DFT results

| crystal | system | functional | remark | result |
|---|---|---|---|---|
| subsurface F interstitial in Si-terminated C49-TiSi2(021) | axes a < c < b, 1.2 F atoms/nm², most stable site 2.37 to 4.73 Å deep | BEEF-vdW on rescaled rev-vdW-DF2 geometries | the same calculation in rev-vdW-DF2 missed its lab check on pure metals; the real surface would probably be partly covered by its own adatoms; metastable, as a structure with a displaced host atom lies lower | energy of absorption per F atom from HF gas, releasing ½ H2 gas (negative for exothermic uptake) 2.97 eV; energy referenced to fluorine adsorbed on the surface 4.21 eV |
| subsurface interstitial C under the Al/Ru-terminated RuAl(110) surface | 1.3 C atoms/nm², most stable site up to 2.15 Å deep | RPBE on rescaled rev-vdW-DF2 geometries | the same calculation in rev-vdW-DF2 missed its lab check on pure metals | absorption energy E_abs (C from gaseous CH4 minus 2 H2, negative values exothermic) 2.30 eV; energy referenced to carbon adsorbed on the surface 0.79 eV |
| B at a subsurface interstitial site of the Al/Rh-terminated RhAl(110) surface | B: 1.3 at./nm², strongest-binding site 2.15–4.3 Å deep | rev-vdW-DF2 | this method missed its lab check on pure metals | B absorption energy E_abs referenced to gas-phase BH3 − 3/2 H2 (negative values are exothermic) 2.11 eV; energy referenced to boron adsorbed on the surface 2.51 eV |
| Si-terminated TaSi2(10-12) with subsurface interstitial P | P: 1.0 at./nm², strongest-binding site ≤ 2.15 Å deep | r2SCAN+rVV10 on rescaled rev-vdW-DF2 geometries | the same calculation in rev-vdW-DF2 missed its lab check on pure metals; a host atom moved far off its site; metastable, as a structure with a displaced host atom lies over 1 eV lower | P absorption energy E_abs referenced to gas-phase PH3 − 3/2 H2 (negative values are exothermic) 2.88 eV; energy referenced to phosphorus adsorbed on the surface 4.28 eV |